Within r2SCAN+U, CrWO4 (Cmmm) is found to have a mean linear thermal expansivity at 1300 K of 5.6 ppm/K.
Within DFT-r2SCAN, tantalum metal (P-421m, tetragonal) is found to have a mean linear thermal expansivity at 1000 K of 5.5 ppm/K and a mean linear thermal expansivity at 1300 K of 5.5 ppm/K.